Computed values

1. B-doped diamond (C) with a dopant concentration of 10^19.7 cm⁻³, annealed at 700 °C after growth at 1700 °C and a hydrogen pressure of 10^−1 bar: our DFT code (r2SCAN) (remark: hydrogen from H2 or its compound with the anion, whichever gives it the lower chemical potential; in holes, at the solubility limit) base-10 logarithm of the doping limit per cm³ 20.28
2. Ga-doped Ge (10^20.25 cm⁻³) grown at 900 °C: VASP (PBEsol with hybrid band edges) (remark: in holes, at the solubility limit) base-10 logarithm of the doping limit per cm³ 20.67
3. CdTe co-doped with 10^17 cm⁻³ Sb and 10^17.5 cm⁻³ S and grown at 900 °C with an anion share of 0.5: VASP (PBEsol) (remark: in holes, at the solubility limit) base-10 logarithm of the doping limit per cm³ 18.45
4. SnS co-doped with 10^19.43 cm⁻³ Na and 10^20.7 cm⁻³ Ge and grown at 200 °C with an anion share of 1: VASP (PBEsol with hybrid band edges) (remark: in holes, at the solubility limit) base-10 logarithm of the doping limit per cm³ 18.54
5. GaAs:Cd (25% AlAs, [Cd] = 10^18.55 cm⁻³, growth temperature 400 °C, anion share 0.5): our DFT code (r2SCAN) (remark: in holes, at the solubility limit) base-10 logarithm of the doping limit per cm³ 17.84
6. SnSe:Na (N_Na = 10^19.7 cm⁻³, T_growth = 700 °C, anion share = 0.9): HSE (33% exact exchange) defect energies in mass action (remark: in holes, at the solubility limit) base-10 logarithm of the doping limit per cm³ 20.13
7. WS2 incorporating 20% MoS2 and 10^16.8 tantalum atoms per cm³, grown at 800 °C with anion share 0.6 under a hydrogen pressure of 10^−4 bar and subsequently heat-treated at 675 °C: VASP (PBEsol with hybrid band edges) (remark: hydrogen from H2 or its compound with the anion, whichever gives it the lower chemical potential; in holes, at the solubility limit) base-10 logarithm of the doping limit per cm³ 19.82
8. beryllium-doped GaAs with a dopant concentration of 10^19.6 cm⁻³, annealed at 725 °C after growth at 900 °C, an anion share of 1 and a hydrogen partial pressure of 10^−1 bar: VASP (PBEsol) (remark: in holes, at the solubility limit) base-10 logarithm of the doping limit per cm³ 20.65